Formula  Space group  Theory  Remark  Mixing energy relative to Zr3Pd4Sb4 and Ti3Pd4Sb4 in the I-42m structure [meV atom⁻¹]
tetragonal Zr2TiPd4Sb4  I-42m  SCAN  doubtful: it includes the strain energy of another functional's geometry  6.975